Computed values

crystal  case  theory  remark  result
amorphous In-Ga oxide (In:Ga = 2:1)  Ga atom (bonded to 5 O; 3.27 Å from the defect) at interstitial H (charge +1; as a hydroxyl; nearest metals In at 2.6 Å, In at 2.8 Å, In at 2.8 Å, Ga at 3.3 Å and In at 3.6 Å)  HSE06 on r2SCAN geometries  such values missed their lab check; a learned potential made the glass  nuclear quadrupole coupling constant C_Q of ⁷¹Ga 21.9 MHz
surface reaction SiH₃CH₃(ad) → CH₃(ad) + SiH₃(ad) on Si-terminated NbSi₂(101̄2) after deposition of 13.7 Si atoms/nm²  surface cell area 1.53 nm²  RPBE//rev-vdW-DF2  the surface itself rearranges; the layer rearranges into a higher form than its reference, and a lower one may exist; the layer has a lower arrangement that the search missed  Ea,rev (from separately adsorbed products) 2.89 eV